Simulation summary

At the r2SCAN level, Hf5Ga2C3 (R-3m, no. 166) shows a formation energy from the elements of -0.9 eV/atom.

At the r2SCAN+U level, SrFeP2O7 (P21/c, no. 14) shows a formation energy from the elements of -2.7 eV/atom.

According to r2SCAN, Nd3Sb5O12 (I-43m, no. 217) has a formation energy from the elements of -2.3 eV/atom.

According to r2SCAN, Pb3Zr2TiO9 (P3m1) has a formation energy from the elements of -2.6 eV/atom.